{"compound": "gas-phase ion-pair formation e⁻ + AlCl(NMe3) → AlCl⁻ + NMe3⁺ + e⁻", "method": "PBE0-D3(BJ)//ωB97X-D3(BJ)", "remark": "not checked against measurements", "0 K thermochemical threshold energy [eV]": 7.95}
{"compound": "•N≡Si2Ga center near the Si3N4 interface with polar Al0.25Ga0.75N surfaces", "system": "1.1 Å into the amorphous Si3N4 from interface 1, the metal face, (0001), of Al0.25Ga0.75N against Si3N4, Fermi level at the VBM of Al0.25Ga0.75N, against H2 molecules", "method": "r2SCAN", "remark": "one site in one model; not checked against measurements", "formation energy of the charge state +1 defect from the hydrogen-passivated site [eV]": 0.98, "formation energy of the charge state 0 defect from the hydrogen-passivated site [eV]": 1.70, "formation energy of the charge state -1 defect from the hydrogen-passivated site [eV]": 3.03}
{"compound": "InGaZnO4 (amorphous)", "system": "O atom (of a hydroxyl; neighbours Zn at 2.02 Å (which has 5 O), Zn at 2.08 Å (4 O), In at 2.39 Å (6 O); H at 0.979 Å; 0.98 Å from the defect) at interstitial H (charge +1; as a hydroxyl; nearest metals Zn at 2.4 Å, Zn at 2.5 Å, Zn at 2.5 Å, In at 2.7 Å and Ga at 2.9 Å)", "method": "LAK on r2SCAN geometries", "remark": "such values missed their lab check; a learned potential made the glass", "¹⁷O NMR quadrupolar coupling parameter C_Q [MHz]": -5.52, "asymmetry parameter η of the electric field gradient tensor": 0.12}
{"compound": "SiH3 on the bare p(2×2)-reconstructed Ge(100) surface with buckled dimers", "system": "coverage 0.78 per nm², intact", "method": "HSE06-D3//r2SCAN+rVV10", "remark": "the same calculation in r2SCAN+rVV10 missed its lab check", "E_slab+ads − E_slab − E_ads,free [eV]": -2.49}
{"compound": "the Ti vacancy on Si/Ti-terminated FeB-type TiSi(001)", "system": "ideal cut, lowest-energy termination", "method": "RPBE + transition-state theory with r2SCAN vibrations", "remark": "the same calculation in r2SCAN missed its lab check on pure metals' adatoms; uses lower magnetic states in which it wasn't relaxed; this ideal face wouldn't be stable in equilibrium", "lg D_defect (D in cm²/s, 300 °C, along [010])": -16.0, "log10 [δ_sD_s (cm³/s)] along [010], 100 °C, stoichiometric compound": -41.3, "log10 [δ_sD_s (cm³/s)] along [010], 300 °C, stoichiometric compound": -29.9, "log10 [δ_sD_s (cm³/s)] along [010], 400 °C, stoichiometric compound": -26.8}
{"compound": "substitutional Al on an Ga site with added F near the amorphous Al2O3/amorphous InGaZnO4 interface", "system": "2.2 Å into the amorphous InGaZnO4 from interface 1", "method": "HISS", "remark": "one site in one model; includes a wider rearrangement of the stack; an unsure charge correction; not checked against measurements", "DFT reaction energy of passivation against F2 molecules, E_F at mid-gap in amorphous InGaZnO4 (negative values exothermic) [eV]": -1.57, "reaction energy of passivation by HF with release of 1/2 H2, Fermi level at midgap of amorphous InGaZnO4 (negative = exothermic) [eV]": 1.47}
{"compound": "clean (0001) surface of ruthenium", "system": "reaction Ru(EtCp)2 → C14H17Ru* + H* (by C-H scission; Ru(EtCp)2 = bis(ethylcyclopentadienyl)ruthenium) at a full inhibitor layer of 1-hexyne (bound by BuCCH → C6H9* + ½ H2; 6.3 per nm²), 1.57 nm² cell, gas at 10 Pa", "method": "transition-state theory on r2SCAN+rVV10", "remark": "not checked against measurements; a surface atom is drawn up, over an unknown barrier; from a constrained structure, not a true saddle; the final products' energy is unknown; with estimated vibrations", "log10 of the net rate per site in s⁻¹ at 150 °C, for this reaction in the absence of competing ones": -58.4, "log10 of the net rate per site in s⁻¹ at 250 °C, for this reaction in the absence of competing ones": -47.5, "log10 of the net rate per site in s⁻¹ at 350 °C, for this reaction in the absence of competing ones": -40.1}
{"compound": "clean (110) surface of tungsten", "system": "MoCl5 adsorbed on a full inhibitor layer of iodoethane (bound by EtI → C2H4* + I* + ½ H2; 2.7 per nm²), less one molecule per cell,, 1.48 nm² cell", "method": "transition-state theory on rev-vdW-DF2//r2SCAN+rVV10", "remark": "not checked against measurements; the inhibitors move aside, over an unknown barrier; the reference layer relaxed to a lower form; with estimated vibrations", "activation energy of non-dissociative desorption at 400 °C (Arrhenius) [eV]": 5.31, "250 °C rate constant for desorption as the intact molecule, as log10(k/s⁻¹)": -32.5, "400 °C rate constant for desorption as the intact molecule, as log10(k/s⁻¹)": -21.1, "550 °C rate constant for desorption as the intact molecule, as log10(k/s⁻¹)": -13.9}